Crystal & Space group & System & Theory & Remark & Result & observed \\
\hline
Y₃SnN & Pm3̄m, No. 221 & - & SevenNet-l3i5 (machine-learned potential) & without LO-TO splitting & maximum zone-center phonon frequency (no LO-TO splitting) 302 cm-1 & - \\
MoRu₃Si₂ & P4/mmm, No. 123 & - & SevenNet-l3i5 (machine-learned potential) & - & arithmetic mean of the Voigt and Reuss shear moduli 72.31 GPa; polycrystalline Young's modulus (Hill) 200.2 GPa; single-crystal elastic constant C11 394.5 GPa; single-crystal elastic constant C12 232.1 GPa; single-crystal elastic constant C13 242.7 GPa; single-crystal elastic constant C33 369.1 GPa & - \\
AgCd₂AlTe₄ & I4̄2m, No. 121 & - & r²SCAN & - & arithmetic mean of the Voigt and Reuss shear moduli 15.77 GPa; polycrystalline Young's modulus (Hill) 42.26 GPa; single-crystal elastic constant C11 57.55 GPa; single-crystal elastic constant C12 36.63 GPa; single-crystal elastic constant C13 37.83 GPa & - \\
CoAu₂Sn₂ & P3m1, No. 156 & - & PBEsol & - & density 12.08 g cm⁻³; average nearest-neighbor distance 2.647 Å; a-axis length 4.430 Å; unit cell dimension c 5.584 Å; Sn-site bond distance averaged over the first neighbor shell 2.910 Å & - \\
LiTiIrSi & F4̄3m, No. 216 & - & TPSS & - & electron band mass 0.71 m_e & - \\
Na₂MnF₆ & P3̄1m, No. 162 & spins ferromagnetic & WC & - & net magnetization 0.33 μ_B/atom & - \\
ordered Ba₀.₅Ca₀.₅TiO₃ & Pmm2, No. 25 & -1.2% biaxial strain in the (100) plane & GW (G₀W₀@r2SCAN) & - & computed smallest direct gap 3.921 eV & - \\
MgCd3STe3 & P3m1 & - & PET-OMat-S (machine-learned potential) & without LO-TO splitting & maximum zone-center phonon frequency (no LO-TO splitting) 266 cm-1 & - \\
CaFeGe₂ & Cmcm, No. 63 & - & LDA & - & net magnetization 0.00 μ_B/atom & - \\
MgSc₂Te₄ & Ama2, No. 40 & - & PBEsol & without LO-TO splitting & maximum zone-center phonon frequency (no LO-TO splitting) 266 cm-1 & - \\
moissanite-6H (SiC) & - & started as P63mc (form 2) & PBEsol & - & formation energy -0.27 eV/atom & formation enthalpy = -65.2 kJ/mol (6H, 298 K) \\
KAlSe₂ & I4̄2d, No. 122 & at 4 GPa & r²SCAN & - & cell volume per atom 25.3 Å3/atom & - \\